Relaxed structures from a DFT study of interstitial Cl near the interface of amorphous HfO2 on amorphous InGaZn4O7

They can include metastable forms and reference structures, such as a clean host or a free molecule. Learned potentials proposed many of the starting structures, and made any amorphous part.

A periodic cell (ClGa11Hf40In11O157Zn44, net moment 1 μB), relaxed in r2SCAN:
264
Lattice="11 0 0 0 11 0 0 0 26.5684" pbc="T T T"
O 7.494 8.791 0.128
O 4.565 8.608 0.179
O 2.945 6.53 0.502
O 10.905 7.314 0.543
In 1.546 2.729 0.75
Zn 7.246 6.893 0.763
Zn 0.069 0.015 0.993
O 1.849 10.093 1.006
O 9.744 9.669 1.101
Zn 2.64 8.384 1.218
Zn 6.124 1.817 1.266
O 6.044 5.46 1.3
Zn 3.454 0.26 1.38
O 1.306 4.661 1.388
O 5.503 10.774 1.501
In 7.853 10.47 1.579
Zn 4.322 6.103 1.928
O 7.98 1.54 1.966
O 10.989 1.754 1.975
O 2.759 1.846 2.253
O 8.655 6.909 2.338
Zn 10.257 8.091 2.261
O 8.922 4.188 2.648
Zn 4.898 9.253 2.602
Ga 9.37 2.443 2.665
O 5.589 3.018 2.68
Zn 6.928 4.372 2.685
O 3.709 7.772 2.817
Zn 1.509 5.193 3.181
Cl 6.616 7.82 3.197
Zn 1.073 1.745 3.636
O 3.526 5.343 3.605
In 3.801 3.147 3.653
O 0.168 6.558 3.688
O 7.659 10.504 3.778
O 10.218 9.166 3.994
O 4.244 10.473 3.993
In 9.1 5.701 4.126
O 1.744 3.484 4.304
Zn 5.957 0.346 4.365
O 9.938 1.89 4.429
Zn 9.572 0.016 4.465
O 7.135 4.867 4.62
Ga 3.492 6.974 4.669
Ga 0.405 8.01 4.836
O 2.185 8.422 4.802
Zn 8.184 8.917 4.887
O 1.554 0.419 5.03
O 5.003 2.046 5.085
Ga 2.896 10.095 5.146
Zn 6.36 3.352 5.455
O 8.307 7.176 5.648
O 4.976 7.357 5.723
Zn 1.078 4.622 5.824
O 10.079 4.941 5.848
Zn 6.494 6.138 6.033
Zn 9.588 3.04 6.053
O 2.397 6.043 6.208
O 8.924 10.356 6.231
O 6.082 10.829 6.37
Ga 1.25 1.348 6.594
O 0.09 7.874 6.635
O 7.803 2.411 6.724
Zn 5.362 8.976 6.743
Zn 4.692 1.224 6.798
O 0.496 2.986 6.867
O 5.387 4.516 6.867
O 3.445 9.664 6.895
Ga 7.706 0.513 7.004
In 9.477 6.541 7.341
Zn 10.312 9.563 7.42
O 2.876 1.215 7.484
Zn 3.736 5.285 7.465
Zn 1.946 7.596 7.581
O 0.167 0.316 7.679
O 7.663 5.511 7.974
O 6.373 8.331 8.329
In 6.62 3.644 8.399
O 5.293 2.002 8.502
Ga 2.699 10.485 8.477
Zn 0.674 3.867 8.668
O 10.731 5.555 8.723
O 7.724 0.281 8.804
O 3.482 6.903 8.809
O 9.426 8.381 8.768
O 1.472 9.106 8.787
O 2.634 4.158 8.861
Zn 3.349 2.365 9.195
Ga 0.267 0.924 9.427
Zn 4.653 8.352 9.427
In 6.765 6.456 9.595
O 4.217 10.242 9.623
Zn 5.745 0.564 9.694
O 10.716 2.601 9.792
In 7.735 9.342 9.806
O 2.054 0.753 9.873
O 5.358 4.903 10.008
In 10.985 8.943 10.324
O 7.387 3.128 10.406
In 3.299 5.51 10.432
O 10.135 10.877 10.379
Zn 8.274 1.356 10.457
Ga 10.316 5.902 10.456
O 6.07 7.993 10.84
O 8.463 6.118 10.867
O 4.106 2.091 11.02
O 0.59 7.092 11.035
O 6.922 10.972 11.131
Zn 5.587 3.369 11.345
O 8.968 8.864 11.507
In 3.326 10.959 11.537
Zn 8.438 4.267 11.632
O 10.437 4.539 11.716
Zn 10.796 2.615 11.755
O 1.581 9.758 11.917
O 2.305 4.574 12.059
O 3.732 6.879 12.071
Zn 2.084 7.927 12.172
O 9.107 1.594 12.298
Zn 9.438 10.623 12.251
Zn 2.76 2.644 12.38
Zn 8.322 7.378 12.539
Ga 5.187 7.934 12.56
O 4.72 9.719 12.593
O 1.032 1.792 12.959
Zn 6.387 10.763 12.973
Zn 0.58 5.418 13.069
O 5.149 3.997 13.155
O 3.727 0.924 13.443
O 6.567 7.016 13.402
O 8.185 4.087 13.549
Zn 3.487 5.089 13.607
Zn 1.047 10.839 13.691
O 6.556 1.603 13.797
O 1.397 7.088 13.765
Ga 8.287 2.256 13.875
O 9.564 6.638 13.861
O 10.214 9.949 13.889
Zn 6.484 5.077 13.954
Zn 10.752 8.095 14.336
O 7.173 9.57 14.304
O 2.952 3.182 14.38
O 10.937 4.235 14.619
Zn 4.084 10.239 14.598
Hf 4.811 2.217 14.674
O 4.533 8.182 14.721
O 2.19 9.694 14.861
Hf 1.139 2.658 14.98
O 9.338 1.504 15.188
Hf 9.273 5.223 15.307
O 3.106 5.725 15.424
Hf 2.592 7.686 15.404
Hf 8.763 10.284 15.4
Hf 6.519 7.826 15.532
O 1.001 0.821 15.606
O 7.256 5.869 15.592
O 4.768 0.661 16.01
O 5.097 3.745 16.03
O 0.658 7.898 16.15
O 8.486 8.309 16.115
O 8.185 3.725 16.205
O 7.545 0.433 16.552
O 10.277 9.95 16.651
O 1.839 3.264 16.801
Hf 1.328 10.235 16.868
O 5.375 6.549 17.002
O 5.891 9.076 17.034
Hf 3.371 4.609 17.115
O 9.794 5.98 17.083
Hf 8.738 2.045 17.219
O 2.911 8.751 17.161
Hf 6.591 4.693 17.351
Hf 10.135 7.97 17.486
Hf 5.839 0.047 17.669
O 10.251 3.47 18.048
O 1.945 0.641 18.117
Hf 4.463 7.901 18.181
O 10.148 0.984 18.299
O 7.245 2.849 18.318
O 2.961 6.208 18.311
Hf 0.897 2.253 18.523
O 4.876 4.256 18.484
O 7.677 5.815 18.716
O 0.403 9.301 18.672
O 8.765 8.655 18.902
O 7.474 0.264 19.019
O 4.671 9.877 18.96
Hf 9.576 5.092 19.147
O 5.079 1.476 19.2
O 2.295 3.782 19.193
O 0.21 6.698 19.214
Hf 9.335 10.585 19.603
O 5.587 7.364 19.816
Hf 4.159 3.216 20.071
Hf 1.81 5.648 20.066
Hf 7.641 7.622 20.216
Hf 7.196 1.983 20.298
O 8.641 3.63 20.375
Hf 1.072 8.816 20.446
O 0.596 1.961 20.52
O 2.704 7.533 20.617
Hf 4.348 10.975 20.567
O 10.927 4.63 20.746
O 8.967 1.131 20.843
O 2.39 10.3 20.759
O 9.005 6.396 20.855
O 5.889 3.435 21.056
O 10.837 10.344 21.093
O 3.321 1.678 21.178
O 3.49 4.897 21.238
O 8.331 9.492 21.283
O 6.162 0.511 21.425
Hf 9.993 2.747 21.57
Hf 4.656 7.365 21.676
O 4.79 9.408 21.804
Hf 1.564 0.783 21.945
O 6.739 7.87 22.089
O 10.917 7.929 22.055
O 1.376 5.879 22.318
Hf 10.185 5.874 22.425
O 7.819 2.523 22.642
Hf 6.683 9.96 22.601
O 5.596 5.88 22.747
O 1.6 3.033 22.854
Hf 6.506 4.068 22.909
O 10.787 1.131 23.038
Hf 9.961 9.854 22.968
O 10.218 3.963 23.242
Hf 2.812 4.501 23.152
O 8.17 5.481 23.202
O 1.269 9.722 23.161
O 3.529 7.518 23.345
Hf 1.477 7.645 23.506
O 8.29 10.9 23.546
O 4.573 3.428 23.566
O 2.557 0.757 23.796
O 8.718 8.326 23.9
Hf 7.093 7.004 24.04
O 5.692 0.566 24.213
O 5.928 8.817 24.349
Hf 0.353 2.575 24.529
O 10.911 6.744 24.49
Hf 7.759 1.562 24.58
O 2.436 5.771 24.73
Hf 4.071 1.836 24.792
O 7.09 3.613 24.908
O 10.628 9.723 25
Zn 9.012 4.489 25.071
Hf 1.743 10.422 25.146
O 9.446 2.225 25.21
O 5.629 6.164 25.321
O 2.14 8.425 25.328
O 2.374 3.012 25.367
Hf 3.966 7.257 25.385
O 8.368 6.416 25.726
O 10.959 4.225 25.761
O 3.731 0.07 25.94
Hf 9.504 8.261 25.866
Hf 5.697 10.141 25.885
O 0.804 1.058 26.007
Zn 5.798 4.363 26.22
O 7.245 0.447 26.252
Hf 1.027 5.848 26.293
O 5.011 2.584 26.411

A periodic cell (ClGa11Hf40In11O157Zn44, net moment 1 μB), relaxed in r2SCAN:
264
Lattice="11 0 0 0 11 0 0 0 26.5684" pbc="T T T"
O 4.423 8.518 0.088
O 0.304 7.451 0.582
O 3.003 6.407 0.7
In 1.457 2.579 0.773
O 9.735 9.557 0.923
Zn 0.245 10.758 1.041
O 6.559 9.231 1.141
Zn 8.386 5.776 1.224
Zn 5.973 1.75 1.321
O 6.333 5.322 1.301
Zn 2.855 8.302 1.408
O 1.188 4.517 1.534
O 5.138 10.979 1.489
O 1.902 9.924 1.604
In 8.06 10.573 1.594
Zn 4.638 6.084 1.924
O 10.89 1.595 1.987
Zn 3.324 0.086 2.148
Zn 10.258 8.031 2.189
O 7.844 1.497 2.287
O 2.631 1.892 2.425
O 8.891 4.178 2.631
Ga 9.356 2.406 2.722
O 5.448 3.024 2.652
O 8.657 7.063 2.667
Zn 5.501 9.204 2.794
Zn 6.85 4.242 2.864
O 4.272 7.775 2.896
Zn 1.63 5.236 3.201
O 3.605 5.389 3.597
Zn 1.018 1.904 3.664
In 3.76 3.193 3.737
O 7.118 10.039 3.672
O 0.251 6.481 3.764
O 10.301 9.198 3.965
O 4.112 10.572 3.998
In 9.121 5.763 4.196
Zn 5.871 0.387 4.403
O 9.997 1.934 4.486
O 1.777 3.542 4.457
Ga 3.673 7.023 4.615
O 2.268 8.387 4.61
Zn 10.247 0.001 4.718
O 7.171 4.876 4.694
Zn 8.284 8.929 4.743
Ga 0.484 7.982 4.785
O 1.358 0.353 5.076
O 5.04 2.098 5.116
Ga 2.82 10.067 5.154
Zn 6.386 3.387 5.564
O 8.311 7.265 5.692
O 5.109 7.418 5.712
Zn 1.079 4.749 5.876
O 10.073 4.996 5.915
Zn 9.608 3.094 6.116
Zn 6.57 6.182 6.131
O 8.969 10.427 6.114
O 2.452 6.125 6.238
O 6.079 10.875 6.402
Ga 1.249 1.419 6.62
O 0.148 7.96 6.593
Zn 4.726 1.291 6.829
O 7.826 2.447 6.757
Zn 5.4 9.021 6.751
O 0.51 3.052 6.915
O 5.388 4.55 6.918
O 3.365 9.569 6.889
Ga 7.75 0.539 6.962
O 2.891 1.191 7.428
In 9.499 6.632 7.361
Zn 10.327 9.606 7.403
Zn 3.733 5.327 7.494
Zn 2.036 7.702 7.545
O 0.125 0.388 7.675
O 7.656 5.58 7.987
O 6.378 8.385 8.358
O 5.277 2.057 8.535
In 6.615 3.703 8.457
Ga 2.695 10.514 8.468
Zn 0.668 3.929 8.709
O 10.716 5.609 8.743
O 9.442 8.443 8.746
O 7.75 0.31 8.768
O 3.506 6.951 8.843
O 1.453 9.165 8.79
O 2.633 4.195 8.888
Zn 3.343 2.406 9.217
Ga 0.256 0.979 9.428
Zn 4.659 8.403 9.464
In 6.753 6.508 9.624
O 4.214 10.295 9.604
Zn 5.763 0.591 9.671
O 2.054 0.821 9.838
O 10.689 2.648 9.804
In 7.743 9.385 9.798
O 5.364 4.939 10.042
In 10.986 8.993 10.329
Zn 8.294 1.398 10.429
O 7.386 3.162 10.425
O 10.13 10.925 10.378
In 3.301 5.556 10.455
Ga 10.308 5.956 10.475
O 8.455 6.163 10.879
O 6.068 8.044 10.87
O 4.094 2.133 11.041
O 0.582 7.146 11.044
O 6.933 0.016 11.108
Zn 5.583 3.395 11.376
In 3.321 0.02 11.531
O 8.967 8.897 11.493
Zn 8.433 4.316 11.645
O 10.431 4.586 11.724
Zn 10.776 2.66 11.767
O 1.58 9.816 11.903
O 2.299 4.623 12.078
O 3.719 6.933 12.074
Zn 2.077 7.982 12.172
Zn 9.416 10.666 12.238
O 9.089 1.635 12.292
Zn 2.743 2.692 12.393
Zn 8.307 7.428 12.548
Ga 5.167 7.982 12.588
O 4.708 9.775 12.581
Zn 6.372 10.811 12.948
O 1.017 1.845 12.96
Zn 0.57 5.456 13.082
O 5.132 4.039 13.172
O 3.695 0.968 13.449
O 6.554 7.04 13.403
O 8.173 4.126 13.556
Zn 3.471 5.128 13.639
Zn 1.032 10.894 13.686
O 6.53 1.644 13.778
O 1.381 7.131 13.755
Ga 8.264 2.296 13.864
O 9.544 6.674 13.873
O 10.202 9.99 13.861
Zn 6.476 5.107 13.969
Zn 10.733 8.139 14.318
O 7.161 9.594 14.258
O 2.939 3.225 14.391
O 10.919 4.277 14.627
Zn 4.059 10.28 14.59
Hf 4.791 2.258 14.682
O 4.508 8.208 14.684
O 2.167 9.733 14.856
Hf 1.128 2.708 14.992
O 9.308 1.533 15.173
Hf 9.264 5.265 15.334
Hf 2.559 7.724 15.396
Hf 8.732 10.337 15.358
O 3.075 5.766 15.453
Hf 6.503 7.849 15.508
O 0.972 0.865 15.587
O 7.25 5.899 15.605
O 4.742 0.691 15.996
O 5.079 3.775 16.045
O 0.626 7.922 16.133
O 8.455 8.348 16.09
O 8.174 3.757 16.211
O 7.514 0.47 16.524
O 10.24 9.991 16.592
O 1.809 3.326 16.813
Hf 1.291 10.28 16.857
O 5.353 6.556 16.985
O 5.858 9.103 16.977
O 9.785 6.016 17.118
Hf 8.713 2.068 17.213
Hf 3.352 4.663 17.162
O 2.878 8.776 17.16
Hf 6.573 4.707 17.363
Hf 10.078 8.019 17.444
Hf 5.819 0.073 17.651
O 1.913 0.698 18.076
O 10.212 3.507 18.068
Hf 4.452 7.918 18.145
O 10.125 1.01 18.274
O 7.221 2.857 18.319
O 2.959 6.25 18.364
Hf 0.868 2.299 18.52
O 4.863 4.266 18.508
O 0.31 9.359 18.612
O 7.65 5.82 18.742
O 8.717 8.639 18.891
O 4.699 9.864 18.931
O 7.454 0.26 18.99
O 5.053 1.476 19.174
O 2.273 3.798 19.221
Hf 9.531 5.095 19.207
O 0.235 6.796 19.317
Hf 9.315 10.587 19.559
O 5.571 7.393 19.793
Hf 4.157 3.219 20.1
Hf 1.766 5.618 20.152
Hf 7.619 7.641 20.245
Hf 7.172 1.968 20.294
O 8.604 3.624 20.394
Hf 1.004 8.737 20.358
O 0.559 1.982 20.509
O 2.337 10.277 20.509
Hf 4.293 10.943 20.519
O 2.641 7.528 20.74
O 8.948 1.107 20.818
O 10.883 4.638 20.762
O 8.918 6.378 20.959
O 10.82 10.298 21.033
O 3.273 1.641 21.129
O 5.869 3.366 21.112
O 3.531 4.961 21.21
O 8.343 9.462 21.279
O 6.099 0.497 21.388
Hf 9.952 2.729 21.615
Hf 4.617 7.33 21.615
Hf 1.52 0.678 21.791
O 4.621 9.404 21.856
O 10.909 7.914 22.03
O 6.639 8.008 22.095
O 1.344 5.84 22.328
O 5.798 5.849 22.492
Hf 10.133 5.882 22.546
O 7.848 2.47 22.648
Hf 6.526 10.059 22.7
Hf 9.864 9.745 22.836
O 10.791 1.074 22.93
O 1.693 3.178 22.932
O 1.536 9.673 22.929
Hf 6.558 4.02 22.982
Hf 2.901 4.624 23.189
O 10.246 3.931 23.275
O 3.561 7.034 23.332
Hf 1.571 7.654 23.365
O 8.192 5.448 23.467
O 4.614 3.462 23.596
O 8.272 10.762 23.579
O 2.383 0.902 23.7
O 8.842 8.034 23.799
Hf 6.969 7.04 23.88
O 5.743 0.534 24.171
O 0.056 6.702 24.44
O 5.954 8.871 24.403
Hf 0.573 2.347 24.472
Hf 7.796 1.457 24.642
Hf 4.096 1.826 24.784
O 10.78 9.524 24.75
O 7.186 3.482 24.946
Hf 1.849 10.364 24.921
O 2.397 5.548 24.954
O 9.554 2.054 25.132
Zn 9.207 4.159 25.109
O 5.576 5.986 25.123
O 2.269 8.378 25.143
O 2.492 2.746 25.538
Hf 3.874 7.028 25.486
Hf 9.928 7.965 25.68
O 3.659 10.955 25.713
O 0.237 3.807 25.83
O 0.847 0.775 26.006
Hf 5.503 10.134 26.023
Zn 5.917 4.317 26.222
O 7.253 0.372 26.309
O 5.119 2.527 26.332
O 9.597 5.721 26.289
Hf 0.926 5.62 26.432
Cl 7.581 7.636 26.385

A periodic cell (ClGa11Hf40In11O157Zn44, charge +1), relaxed in r2SCAN:
264
Lattice="11 0 0 0 11 0 0 0 26.5684" pbc="T T T"
O 4.524 8.745 0.085
Cl 7.274 8.447 0.312
O 3.073 6.567 0.623
O 10.976 7.149 0.581
In 1.522 2.547 0.854
Zn 7.936 6.207 1.037
O 9.782 9.569 0.979
Zn 0.22 10.824 1.069
O 5.816 10.978 1.22
Zn 6.068 1.957 1.277
O 6.21 5.338 1.309
Zn 3.057 8.474 1.417
O 1.437 4.527 1.47
In 8.025 10.584 1.512
O 1.843 9.912 1.625
Zn 4.495 5.999 1.932
O 10.912 1.629 2.032
O 7.865 1.503 2.22
Zn 10.2 8 2.23
O 4.999 10.649 2.362
O 2.615 1.874 2.53
O 8.898 4.153 2.647
O 8.55 7.042 2.643
Zn 3.069 10.999 2.572
O 5.445 3.057 2.678
Ga 9.35 2.402 2.752
Zn 6.89 4.261 2.821
O 4.273 7.738 2.91
Zn 5.72 8.818 3.12
Zn 1.535 5.178 3.229
O 7.216 9.862 3.545
O 3.535 5.372 3.605
O 0.178 6.463 3.716
Zn 0.966 1.895 3.767
In 3.753 3.193 3.787
O 10.285 9.138 3.985
In 9.088 5.709 4.153
Zn 5.723 0.318 4.287
O 3.844 10.741 4.383
O 9.95 1.895 4.511
O 1.733 3.547 4.476
O 2.223 8.33 4.622
O 7.138 4.867 4.678
Ga 3.602 6.957 4.683
Ga 0.442 7.911 4.811
Zn 8.345 8.867 4.771
Zn 10.196 10.953 4.756
O 5.041 2.106 5.111
O 1.189 0.268 5.171
Ga 2.632 9.967 5.395
Zn 6.393 3.366 5.548
O 5.141 7.447 5.598
O 8.308 7.202 5.691
Zn 1.057 4.71 5.929
O 10.062 4.964 5.903
Zn 9.576 3.071 6.136
Zn 6.551 6.157 6.127
O 8.925 10.361 6.131
O 2.458 6.087 6.241
O 6.053 10.819 6.293
O 0.133 7.914 6.622
Ga 1.166 1.358 6.698
Zn 4.663 1.213 6.76
O 7.797 2.405 6.758
Zn 5.373 8.988 6.753
Ga 7.693 0.491 6.942
O 0.483 3.018 6.945
O 5.372 4.555 6.905
O 3.282 9.369 7.036
O 2.841 1.039 7.408
In 9.477 6.574 7.37
Zn 3.707 5.263 7.528
Zn 10.29 9.559 7.463
Zn 1.992 7.658 7.623
O 0.017 0.367 7.741
O 7.647 5.524 7.991
O 6.327 8.33 8.348
In 6.578 3.648 8.438
O 5.224 1.999 8.478
Ga 2.643 10.443 8.554
O 7.67 0.253 8.748
Zn 0.647 3.885 8.748
O 10.725 5.585 8.753
O 9.386 8.383 8.774
O 1.343 9.143 8.846
O 2.618 4.134 8.885
O 3.454 6.902 8.872
Zn 3.33 2.348 9.215
Ga 0.218 0.941 9.487
Zn 4.631 8.35 9.47
In 6.744 6.456 9.623
O 4.183 10.243 9.644
Zn 5.727 0.567 9.664
O 10.664 2.619 9.838
In 7.69 9.344 9.81
O 2.027 0.8 9.861
O 5.344 4.892 10.023
Zn 8.277 1.349 10.426
O 7.369 3.114 10.404
In 10.909 8.954 10.394
O 10.062 10.902 10.41
In 3.291 5.502 10.466
Ga 10.288 5.917 10.484
O 8.435 6.121 10.887
O 6.052 7.997 10.865
O 4.096 2.088 11.035
O 0.538 7.112 11.098
O 6.905 10.991 11.106
Zn 5.585 3.353 11.371
O 8.922 8.873 11.518
Zn 8.415 4.264 11.642
In 3.316 10.985 11.56
O 10.413 4.557 11.74
Zn 10.758 2.638 11.801
O 1.568 9.789 11.919
O 2.279 4.585 12.067
O 3.714 6.891 12.094
Zn 2.072 7.955 12.181
O 9.068 1.618 12.306
Zn 9.363 10.647 12.273
Zn 2.746 2.666 12.392
Zn 8.296 7.381 12.562
Ga 5.163 7.952 12.594
O 4.708 9.742 12.594
O 1.02 1.815 12.966
Zn 6.371 10.786 12.955
Zn 0.547 5.465 13.083
O 5.133 4.013 13.153
O 6.543 7.016 13.419
O 3.699 0.944 13.455
O 8.169 4.112 13.562
Zn 3.478 5.126 13.593
Zn 1.03 10.864 13.695
O 6.533 1.622 13.778
O 1.387 7.123 13.78
Ga 8.264 2.283 13.884
O 9.558 6.657 13.876
O 10.202 9.971 13.871
Zn 6.469 5.079 13.981
Zn 10.742 8.125 14.334
O 7.166 9.578 14.268
O 2.944 3.212 14.391
O 10.927 4.268 14.632
Zn 4.069 10.26 14.608
Hf 4.797 2.236 14.666
O 4.515 8.207 14.712
O 2.175 9.718 14.868
Hf 1.127 2.688 14.976
O 9.332 1.528 15.18
Hf 9.277 5.255 15.34
O 3.11 5.756 15.402
Hf 2.573 7.713 15.42
Hf 8.739 10.313 15.365
Hf 6.502 7.836 15.527
O 0.989 0.852 15.598
O 7.264 5.889 15.61
O 4.748 0.686 16.005
O 5.115 3.773 16.009
O 8.472 8.334 16.096
O 8.195 3.747 16.212
O 0.643 7.928 16.157
O 7.517 0.47 16.498
O 10.252 9.99 16.611
O 1.831 3.301 16.799
Hf 1.311 10.284 16.867
O 5.366 6.573 16.992
O 5.872 9.101 17.001
Hf 3.382 4.623 17.072
O 9.81 6.02 17.129
Hf 8.729 2.05 17.21
O 2.886 8.791 17.18
Hf 6.588 4.708 17.349
Hf 10.099 8.032 17.458
Hf 5.838 0.068 17.641
O 10.253 3.499 18.036
O 1.951 0.693 18.094
O 2.949 6.218 18.247
Hf 4.446 7.923 18.176
O 10.168 1.02 18.269
O 7.241 2.877 18.309
Hf 0.905 2.301 18.509
O 4.87 4.265 18.465
O 7.667 5.828 18.73
O 0.309 9.412 18.66
O 8.722 8.683 18.87
O 4.713 9.884 18.944
O 7.513 0.305 18.954
O 5.08 1.492 19.177
O 2.304 3.798 19.207
Hf 9.557 5.086 19.154
O 0.31 6.875 19.31
Hf 9.375 10.6 19.545
O 5.607 7.377 19.784
Hf 1.862 5.691 20.026
Hf 4.17 3.227 20.054
Hf 7.647 7.617 20.184
Hf 7.209 1.98 20.269
O 8.646 3.644 20.352
Hf 1.054 8.761 20.371
O 0.606 2.009 20.521
O 2.78 7.592 20.509
Hf 4.341 10.975 20.529
O 2.385 10.297 20.595
O 10.947 4.669 20.722
O 8.992 1.127 20.801
O 9.049 6.426 20.821
O 5.896 3.416 21.049
O 3.581 5.04 21.139
O 10.862 10.348 21.059
O 3.31 1.676 21.156
O 8.362 9.477 21.269
O 6.178 0.497 21.368
Hf 9.98 2.745 21.581
Hf 4.666 7.37 21.624
Hf 1.557 0.727 21.822
O 4.757 9.419 21.802
O 6.736 7.874 22.064
O 10.897 7.995 22.091
O 1.406 6.01 22.269
Hf 10.239 5.883 22.374
O 7.882 2.52 22.588
Hf 6.681 9.961 22.553
O 5.606 5.873 22.721
Hf 6.56 4.071 22.877
Hf 9.927 9.851 22.873
O 10.828 1.186 22.972
O 1.746 3.354 23.001
O 1.497 9.767 23.022
Hf 2.995 4.774 23.112
O 8.173 5.504 23.137
O 10.263 3.991 23.23
O 3.518 7.363 23.31
Hf 1.489 7.734 23.506
O 8.297 10.883 23.482
O 4.61 3.513 23.573
O 2.383 1.013 23.74
O 8.722 8.259 23.908
Hf 7.087 6.985 24.005
O 5.701 0.682 24.153
O 5.946 8.877 24.3
Hf 7.826 1.562 24.54
Hf 0.527 2.572 24.496
O 10.972 6.738 24.503
Hf 4.034 1.951 24.779
O 7.151 3.595 24.846
O 2.502 5.762 24.845
O 10.758 9.571 24.801
Zn 9.14 4.376 25.022
Hf 1.823 10.488 24.985
O 9.532 2.236 25.134
O 5.644 6.196 25.302
O 2.205 8.498 25.285
Hf 3.968 7.285 25.425
O 2.408 2.928 25.589
O 3.668 0.082 25.741
O 8.526 6.216 25.734
Hf 9.786 8.021 25.687
Hf 5.566 10.286 25.739
O 0.077 4.161 25.786
O 7.387 0.325 26.122
O 0.813 0.905 26.052
Zn 5.885 4.407 26.142
O 5.101 2.628 26.337
Hf 1.172 5.71 26.422
